According to LAK on r2SCAN geometries, a Zn atom (bonded to 4 O; 3.43 Å from the defect) at an O vacancy holding one H (charge +1; as H on metal; the missing O was bonded to 2 Ga and 1 Zn; nearest metals Zn at 2.2 Å, Ga at 2.2 Å, Ga at 2.4 Å, Zn at 2.8 Å and Ga at 3.2 Å) in InGaZnO4 with an amorphous structure (remark: such values missed their lab check; a learned potential made the glass) has a ⁶⁷Zn quadrupolar coupling constant C_Q of 20.5 MHz.